Computed values

When In4NP3 (space group P3m1) is calculated with GFN1-xTB (tight binding), the V/N is 24.4 Å³ per atom.